DFT results

Bi2Cd2S4IBr [Cm] / PBEsol / orientationally averaged effective hole mass (harmonic average): 1.101 m_e / excess enthalpy over a mechanical mixture of C2/m CdBiS2Br and C2/m CdBiS2I: -1.109 meV/atom